{"compound": "In-Ga-O in the amorphous phase (In:Ga at. ratio 2:1)", "system": "In atom (bonded to 5 O; 3.74 Å from the defect) at an O vacancy holding one H (charge +1; as H on metal; the missing O was bonded to 2 In and 2 Ga; nearest metals Ga at 1.8 Å, In at 2.2 Å, Ga at 2.3 Å, In at 2.4 Å and Ga at 3.4 Å)", "method": "r²SCAN", "remark": "not checked against measurements; a learned potential made the glass; the structure isn't a minimum in HSE06; without the cell's charged background, about 0.2 eV higher per unit of positive charge; with the core hole its sign may differ", "initial-state In 1s core-level shift (CLS) from the mean In binding energy in the defect-free film [eV]": 0.15, "change in the atom's initial-state In 1s binding energy on introducing the defect [eV]": -0.01}
{"compound": "non-crystalline In–Ga–Zn oxide with [In]:[Ga]:[Zn] = 3:2:1", "system": "In atom (with a share of the trapped electrons; neighbours O at 2.15, 2.21, 2.28 and 2.58 Å; nearest metal In at 2.79 Å; 4.69 Å from the defect) at interstitial H (charge -1; as a hydroxyl; nearest metals Ga at 2.4 Å, In at 2.8 Å, In at 3.0 Å, In at 3.2 Å and Ga at 3.2 Å)", "method": "r²SCAN", "remark": "not checked against measurements; a learned potential made the glass; it may ionize in a larger cell; metals trap two of the electrons, and in HSE06 such forms are almost never as stable as charge +1; includes a lasting rearrangement of the glass; without the cell's charged background, about 0.2 eV higher per unit of positive charge; with the core hole its sign may differ", "initial-state In 1s core-level shift (CLS) from the mean In binding energy in the defect-free film [eV]": 0.60, "change in the atom's initial-state In 1s binding energy on introducing the defect [eV]": 0.23}